[PET-OMat-S (machine-learned potential)] C₃Nb₄ (R3m): volume = 12.7 Å³ per atom